First-principles data

Formula & System & Method & Effective coordination number around Y & Mean interatomic distance from Y to its bonded neighbors [Å] & Effective coordination number around Zr & Mean interatomic distance from Zr to its bonded neighbors [Å] & Effective coordination number around O & Mean interatomic distance from O to its bonded neighbors [Å] \\
\hline
P42/nmc Y:ZrO2 (12.5% Y on the cation sublattice, 3.12% compensating V_O on the O sublattice, dopants filling adjacent (010) cation planes in sequence, indexed in the polar-phase cell) & relaxed lattice, Zr28Y4O62 simulation cell & r2SCAN+rVV10 & 7.4 & 2.299 & 6.8 & 2.155 & 3.5 & 2.171 \\